Computed values

DFT (r2SCAN) run on KThO(AsO4) (C2/c) finished: quadrupole coupling size (Th) = 3985 MHz, highest NQR line (Th) = 1087 MHz, field gradient Vzz (As) = -1.24 ×10²¹ V/m², field gradient's asymmetry (As) = 0.43, quadrupole coupling size (As) = 9.35 MHz, highest NQR line (As) = 4.81 MHz
DFT (r2SCAN) run on Sc2MgRh3 (P-3m1) finished: quadrupole coupling size (Mg) = 1.26 MHz, highest NQR line (Mg) = 0.377 MHz
DFT (r2SCAN) run on NaZrS2 (sodium zirconium sulfide) (R-3m) finished: quadrupole coupling size (Zr) = 9.45 MHz, highest NQR line (Zr) = 2.84 MHz, field gradient Vzz (S) = 0.14 ×10²¹ V/m², field gradient's asymmetry (S) = 0.00, quadrupole coupling size (S) = 0.235 MHz, highest NQR line (S) = 0.118 MHz
DFT (r2SCAN) run on CaB2TeO6 (R-3) finished: quadrupole coupling size (O) = 4.40 MHz, highest NQR line (O) = 1.17 MHz